Computed values

With PBEsol, we obtain for neutral Ge_Si (next to 4 Ge) in ordered Sn0.25Si0.25Ge0.5 [Pm, #6] (32-atom cell, from the pure elements) a defect formation energy of -0.1 eV. With r2SCAN, we obtain for Ga_Zn in Ru-Rh-Zn-Sn compound RuRhZnSn [F-43m, #216] (1 in 8) a substitution energy of -0.4 eV. Calculations on MgBe3Cd2Se6 [P1] with SCAN (remark: doubtful: it includes the strain energy of another functional's geometry) yield an energy of formation of -0.9 eV/atom. With HSE06, we obtain for the (010) face of ordered In0.2Ga0.6Al0.2P [Cm, #8] (7.8 Å film) an ionization energy of 5.9 eV. With r2SCAN, we obtain for Au_Pt (site 2 of 4) in titanium platinum nickel silicide (TiPt4Ni3Si8) [Pm, #6] (1 in 8) a lattice constant a of 5.947 Å, a lattice constant b of 3.519 Å, a lattice constant c of 10.85 Å, a mean distance from the doped site to its 10 nearest neighbours of 2.700 Å and a change in volume per atom of 0.751 %. Calculations on a neutral Ta-on-Sc antisite in ScTaO4 [P2/m] (24-atom cell) with LDA (remark: doubtful: the moment doesn't fit the electron count, so bands are partly filled on this k-mesh) yield a net spin moment of the cell of 0.614 μB and a largest spin moment on one atom of 0.357 μB. Calculations on the (010) face of palladium iridium telluride (PdIrTe3) [Cmc21, #36] (10.4 Å film) with HSE06 (remark: doubtful: it includes the strain energy of another functional's geometry) yield a surface energy of 0.6 J/m2. Calculations on Ti_Zr (7-fold site) in zirconium germanide (Zr5Ge4) [P63/mcm, #193] (1 in 20) with PBEsol yield a substitution energy of 0.6 eV. Calculations on neutral Y_Ni (next to 12 Ni, 1 Si and 1 Y) in yttrium nickel silicide (YNi11Si) [C2/m, #12] (26-atom cell, from the pure elements) with HSE06 (remark: doubtful: it includes the strain energy of another functional's geometry) yield a defect formation energy of 0.8 eV. With PBEsol, we obtain for Ni_Pd in Hf-Co-Pd-In compound HfCoPdIn [F-43m, #216] (1 in 8) (remark: doubtful: the average over energy may be far from the value at the Fermi level itself, and can even change the other way) a spin polarisation near the Fermi level of -8.53 %. Calculations on the (10-10) face of cesium magnesium bromide (CsMgBr3) [P63/mmc, #194] (6.5 Å film) with PBEsol+D3(BJ) yield an ionization energy of 5.6 eV. With PET-OMAD-S (machine-learned potential), we obtain for ordered InP0.5As0.5 [Pca21, #29] a shear modulus (Hill average) of 30.63 GPa, a Young's modulus (Hill average) of 78.03 GPa, a Poisson's ratio (Hill average) of 0.274, a Vickers hardness (empirical estimate) of 4.625 GPa, a longitudinal speed of sound in a polycrystal of 4.145 km/s and a transverse speed of sound in a polycrystal of 2.313 km/s. With LDA+U, we obtain for the (0001) surface of Mg3V2O8 [R-3m] (4.6 Å film) an ionization energy of 4.0 eV. Calculations on Pd_Pt (8-fold site) in platinum telluride (Pt2Te) [C2/m, #12] (1 in 24) with r2SCAN+rVV10+SOC (remark: doubtful: it includes the strain energy of another functional's geometry) yield a substitution energy of -0.2 eV. With r2SCAN+SOC, we obtain for the V-Mo compound VMo3 [Fm-3m, #225] a volume of 15 Å³/atom. Calculations on the (010) face of iron rhodium sulfide (FeRhS4) [P21/c, #14] (11.0 Å film) with r2SCAN yield a largest spin moment on one atom of 1.006 μB.